Formula; System; Functional; Remark; Formation energy at charge 0 [eV]
N on O's site in amorphous In-Ga-Zn oxide (In:Ga:Zn = 5:1:6); at an O site originally bonded to Zn at 1.91 Å, Zn at 1.93 Å, Zn at 1.94 Å, Zn at 1.98 Å, Fermi level at the conduction band minimum, against ½N2 and ½O2; DFT (r2SCAN); "a learned potential made the glass; not checked against measurements, and a related check on crystals missed; a single hole may be bound too weakly; one site in one model"; 4.76